Calculations on C13H9F2NO (space group P-1) with r²SCAN+rVV10 yield a bulk modulus of 16 GPa. Calculations on hexagonal CrNb3Se6 (space group P6322) with r2SCAN (remark: metallic, and in good metals electrons carry most of the heat) yield a bulk over shear modulus of 1.26, a longitudinal sound speed of 4.74 km/s, a transverse sound speed of 2.94 km/s, a mean sound speed of 3.24 km/s, a Debye temperature of 354 K and a minimum lattice thermal conductivity of 0.79 W/(m K).